With r2SCAN+rVV10, we obtain for the reaction Zr-O + NH3 → Zr-NH2 + H-O of one molecule with one Zr-O bond in amorphous ZrSiO4 (at one 2.19 Å bond picked as typical, with the attacked Zr bonded to 7 O, and the leaving O to 1 Si and 2 Zr at angles of 102° and 105° to the bond, at the transition state) (remark: a learned potential made the glass; other bonds change too; leaves out any barrier to the bond's final parting) a QTAIM charge of the attacked Zr center of 2.60 e, a partial charge (Bader) on the leaving O of -1.49 e, a QTAIM charge of the molecule's N atom of -1.48 e and a QTAIM charge of the transferred H atom of 0.64 e.